compound & symmetry & case & theory & remark & result \\
\hline
Ru1 Si1 & Pm$\bar{3}$m, #221 & Ru vacancy defect (Vac$_\text{Ru}$) & PBEsol + defect scattering theory & not checked against measurements; may not be converged with the cell's size & specific residual resistivity (dilute limit) 3.87 μΩ cm per at.% \\
non-crystalline InGaZnO$_{4}$ & - & O atom (bonded to 1 In, 1 Ga and 2 Zn; 3.32 Å from the defect) at an O vacancy holding one H (charge +1; as H on metal; the missing O was bonded to 1 In and 3 Zn; nearest metals Zn at 1.9 Å, Zn at 2.0 Å, In at 2.0 Å, Zn at 2.8 Å and Zn at 3.3 Å) & r²SCAN & not checked against measurements; a learned potential made the glass; includes a lasting rearrangement of the glass; without the cell's charged background, about 0.2 eV higher per unit of positive charge; with the core hole its sign may differ & initial-state O 1s binding energy relative to the average for oxygen in the defect-free film 0.21 eV; initial-state O 1s core-level shift (CLS) from the same atom's binding energy in the pristine structure 0.18 eV \\